First-principles data

r²SCAN+rVV10//rev-vdW-DF2 gives the reaction Ir(CH2CHCH2)* → Ir* + CH2CHCH2* on Al/Ir-terminated IrAl(110) (remark: the same calculation in rev-vdW-DF2 missed its lab check; DFT didn't follow the whole path) a reaction barrier measured from the adsorbed reactant of 1.58 eV.